Calculated properties

the aqueous reaction CH3C(O)OOH + H14Si9 (SMILES [SiH2]1[SiH]2[SiH2][SiH]3[SiH2][SiH]1[SiH2][SiH]3[SiH2]2) → CH3COOH + H14OSi9 (SMILES O1[SiH]2[SiH2][SiH]3[SiH2][SiH]1[SiH2][SiH]([SiH2]2)[SiH2]3), undissociated molecules at 1 mol/L in pure water, no explicit solvent / DLPNO-CCSD(T)/CBS//B3LYP-D4 plus ωB97M-V/SMD solvation (remark: checked against only a few measurements) / reaction Gibbs energy Δ_rG at 25 °C: -475.7 kJ/mol
the aqueous reaction H2O + SiH(OH)(AsH2)(SiH3) → Si(OH)2(AsH2)(SiH3) + H2, undissociated molecules at 1 mol/L in pure water, no explicit solvent / PBE0-D3(BJ)/SMD//B3LYP-D4 (remark: checked against only a few measurements) / reaction Gibbs energy Δ_rG at 25 °C: -70.4 kJ/mol
the aqueous reaction H2F2O2Si2 (SMILES F[Si]1(F)O[SiH2]O1) + H2O → SiF2(OH)(OSiH2OH), undissociated molecules at 1 mol/L in pure water, no explicit solvent / LC-ωPBE-D3(BJ)/SMD//B3LYP-D4 (remark: checked against only a few measurements) / reaction Gibbs energy Δ_rG at 25 °C: -106.5 kJ/mol
the aqueous reaction SiH2F(GeH3) + H2O2 → H2O + SiHF(OH)(GeH3), undissociated molecules at 1 mol/L in pure water, no explicit solvent / r2SCAN-D4/SMD//B3LYP-D4 (remark: checked against only a few measurements) / reaction Gibbs energy Δ_rG at 25 °C: -436.7 kJ/mol
reaction H2O + SiH(OH)2(SiH3) → Si(OH)3(SiH3) + H2 in aqueous solution, undissociated molecules at 1 mol/L in pure water, no explicit solvent / ωB97M-V/SMD//B3LYP-D4 (remark: checked against only a few measurements) / reaction Gibbs energy Δ_rG at 25 °C: -91.1 kJ/mol / electronic energy of reaction: -79.8 kJ/mol
reaction H2O + Si(OH)3(SiH3) → Si(OH)4 + SiH4 in aqueous solution, undissociated molecules at 1 mol/L in pure water, no explicit solvent / DLPNO-CCSD(T)/CBS//B3LYP-D4 plus ωB97M-V/SMD solvation (remark: checked against only a few measurements) / reaction Gibbs energy Δ_rG at 25 °C: -125.7 kJ/mol
reaction HCl + Si(OH)2(GeH3)2 → SiCl(OH)2(GeH3) + GeH4 in aqueous solution, undissociated molecules at 1 mol/L in pure water, no explicit solvent / ωB97M-V/C-PCM//B3LYP-D4 (remark: checked against only a few measurements) / reaction Gibbs energy Δ_rG at 25 °C: -102.8 kJ/mol
the aqueous reaction C2H10O3Si3 (SMILES C[Si]1(C)O[SiH2]O[SiH2]O1) + HF → SiF(CH3)2(OSiH2OSiH2OH), undissociated molecules at 1 mol/L in pure water, no explicit solvent / r2SCAN-D4/SMD//B3LYP-D4 (remark: checked against only a few measurements; the continuum hydrates HF too weakly) / reaction Gibbs energy Δ_rG at 25 °C: -28.9 kJ/mol
reaction CH3C(O)OOH + Si(GeH3)(OSiH3)3 → CH3COOH + Si(OGeH3)(OSiH3)3 in aqueous solution, undissociated molecules at 1 mol/L in pure water, no explicit solvent / r2SCAN-D4/SMD//B3LYP-D4 (remark: checked against only a few measurements) / reaction Gibbs energy Δ_rG at 25 °C: -460.5 kJ/mol
the aqueous reaction Si(NH2)3(N(SiH3)2) + H2O → Si(OH)(NH2)3 + SiH3(NHSiH3), undissociated molecules at 1 mol/L in pure water, no explicit solvent / ωB97M-V/C-PCM//B3LYP-D4 (remark: checked against only a few measurements) / reaction Gibbs energy Δ_rG at 25 °C: -43.4 kJ/mol
reaction H2O + B(OH)2(NHSiH3) → SiH3(NH2) + B(OH)3 in aqueous solution, undissociated molecules at 1 mol/L in pure water, no explicit solvent / r2SCAN-D4/SMD//B3LYP-D4 (remark: checked against only a few measurements) / reaction Gibbs energy Δ_rG at 25 °C: -28.5 kJ/mol
reaction H2O2 + GeH(SiH3)3 → H2O + GeH(SiH3)2(OSiH3) in aqueous solution, undissociated molecules at 1 mol/L in pure water, no explicit solvent / ωB97M-V/SMD//B3LYP-D4 (remark: checked against only a few measurements) / reaction Gibbs energy Δ_rG at 25 °C: -410.6 kJ/mol / electronic energy of reaction: -423.3 kJ/mol